Calculated properties

With HSE06+D3, we obtain for zinc phosphorus triselenide (C2/m) a heat of formation of -0.39 eV/atom.
Calculations on Rb3(SeH)Se (P21/c) with r2SCAN+rVV10 yield a shear modulus G of 6 GPa and an E of 16 GPa.